Simulation summary

| compound | system | method | remark | electromechanical coupling kt² [%] |
|---|---|---|---|---|
| w-GaN:Y with Y at 33.3% of cation sites | (0001) film, +2% epitaxial strain, one Ga<sub>32</sub>Y<sub>16</sub>N<sub>48</sub> SQS supercell | PBEsol | not checked against measurements | 14.6 |